DFT results

intergranular diffusion of oxygen along the Σ3(112)[1-10] symmetrical tilt boundary of bcc tantalum
functional: r²SCAN
remark: this method missed its lab check
sum of migration energy along [1-10] and any defect formation energy: 1.49 eV
sum of migration energy along [11-1] and any defect formation energy: 1.46 eV
activation energy difference relative to bulk diffusion, along the easiest direction: 0.39 eV
activation energy in the easiest direction minus the bulk value, plus the segregation energy: 0.07 eV

P migration along the coincidence-lattice interface of Rh(111) with Si-terminated 3C-SiC(111), commensurate 4:3 interface supercell, rotated 30°, SiC strained 0.7%/0.7%
functional: RPBE
remark: the same calculation in r2SCAN missed its lab check; an idealized interface
sum of migration energy along [-101] and any defect formation energy: 1.76 eV
sum of migration energy along [1-21] and any defect formation energy: 1.76 eV
activation energy difference relative to bulk diffusion, along the easiest direction: -0.14 eV
activation energy in the easiest direction minus the bulk value, plus the segregation energy: -0.77 eV

diffusive transport of tin in the bulk of rhodium
functional: RPBE
remark: the same calculation in r2SCAN missed its lab check
E$_a$ (diffusion, incl. any defect formation): 3.17 eV

grain boundary diffusion of N along the Σ5 (310)[001] symmetric tilt grain boundary in fcc Cu
functional: RPBE
remark: the same calculation in r2SCAN missed its lab check
sum of migration energy along [001] and any defect formation energy: 0.56 eV
sum of migration energy along [1-30] and any defect formation energy: 0.82 eV
activation energy difference relative to bulk diffusion, along the easiest direction: -0.30 eV
activation energy in the easiest direction minus the bulk value, plus the segregation energy: -1.00 eV

grain boundary diffusion of Nb along the Σ5 (210)[001] symmetric tilt grain boundary in fcc Ir
functional: RPBE
remark: the same calculation in r2SCAN missed its lab check; may depend on the cell's width
sum of migration energy along [1-20] and any defect formation energy: 2.86 eV
activation energy difference relative to bulk diffusion, along the easiest direction: -1.33 eV
activation energy in the easiest direction minus the bulk value, plus the segregation energy: -1.51 eV

grain boundary diffusion of Si in bcc W along the Σ5(310)[001] symmetric tilt boundary
functional: r²SCAN
remark: this method missed its lab check
sum of migration energy along [001] and any defect formation energy: 2.70 eV
sum of migration energy along [1-30] and any defect formation energy: 2.70 eV
activation energy difference relative to bulk diffusion, along the easiest direction: -2.55 eV
activation energy in the easiest direction minus the bulk value, plus the segregation energy: -3.69 eV

Hf diffusion along the [1-210] symmetric tilt boundary with a (10-11) boundary plane in hcp Ru
functional: r²SCAN
remark: this method missed its lab check
sum of migration energy along [1-210] and any defect formation energy: 3.75 eV
sum of migration energy along [10-1-2] and any defect formation energy: 4.57 eV
activation energy difference relative to bulk diffusion, along the easiest direction: -1.11 eV
activation energy in the easiest direction minus the bulk value, plus the segregation energy: -1.63 eV

Mg diffusion along the coincidence interface of Mo(110) with Ti-terminated TiN(111), matched at 14:13 surface cells, rotated by 0.8°, TiN strained by 0.2% and -2.7%
functional: GGA-PBEsol
remark: the same calculation in r2SCAN missed its lab check; an idealized interface
sum of migration energy along [-111] and any defect formation energy: 4.05 eV
sum of migration energy along [1-12] and any defect formation energy: 4.05 eV
activation energy difference relative to bulk diffusion, along the easiest direction: -0.10 eV
activation energy in the easiest direction minus the bulk value, plus the segregation energy: -0.11 eV